Simulation summary

We ran r2SCAN meta-GGA on Nd4O4Se3 (Amm2) (at 300 K) and found that its intragrain lattice thermal conductivity along a for a grain size of 100 nm is 3.9 W m⁻¹ K⁻¹, its b-axis κ_ph within one 100 nm crystallite is 5.3 W m⁻¹ K⁻¹ and its lattice thermal conductivity along the c axis within a single 100 nm grain is 1.7 W m⁻¹ K⁻¹.